Simulation summary

According to PBE0-D3(BJ), the gas-phase reaction VF4 + NH3 → VF3(NH2) + HF (remark: not checked against measurements) has a reaction enthalpy at 298 K of 40.7 kJ/mol and a ΔS_rxn at 298 K and 1 bar of 3 J/(mol K).